First-principles data

Q: What does r2SCAN meta-GGA give for BaCaPd2Al4 (Amm2, #38) (remark: doubtful: two programs disagree under PBEsol)?
A: The lattice constant c is 11.37 angstrom.

Q: What does DFT-LDA give for Li2Cu3Ni3 (Fmmm, #69)?
A: The mean atomic volume is 10.5 A^3/atom.

Q: What does HISS give for Ga2NP (R3m, #160) ((0001) biaxial strain, ε∥ = +3%, ε⊥ = 0)?
A: The E_strain is 25.26 meV/atom and the half-trace of the in-plane stress tensor (compression negative) is 8.088 GPa.

Q: What does HSE06 hybrid DFT give for ordered GaP0.2As0.8 (R3m, #160)?
A: The mean atomic volume is 22.4 A^3/atom.

Task: estimate the DFT (PBEsol) result for Ti3VCN3 (Pmm2, #25) (remark: without LO-TO splitting).
Answer: top zone-centre optical mode 698 cm-1

Q: What does optPBE-vdW give for HfCuNi (I4mm, #107)?
A: The enthalpy of formation is -0.37 eV atom⁻¹.

Q: What does PET-OMat-S (machine-learned potential) give for LaNiSn (P63/mmc, #194)?
A: The elastic stiffness constant C44 is 27.54 GPa and the Poisson's ratio (Voigt–Reuss–Hill average) is 0.420.

Task: estimate the TM result for ordered LuTe0.5S0.5 (R3m, #160).
Answer: average vF 3.385 10⁵ m/s

Task: estimate the AM05 result for TiPtSi (F-43m, #216) (under biaxial strain of -0.5% in the (001) plane).
Answer: computed Eg 0.86 eV

Task: estimate the DFT-LDA result for Rb3Li2I5 (Immm) (remark: doubtful: it includes the strain energy of another functional's geometry).
Answer: enthalpy of formation -1.63 eV atom⁻¹

Q: What does optB86b-vdW give for Ag4RhNi (I422, #97)?
A: The mean atomic volume is 16.3 A^3/atom.

Task: estimate the MS0 result for NbAgCo3Ni (R3m, #160).
Answer: magnetization M 0.54 Bohr magnetons per atom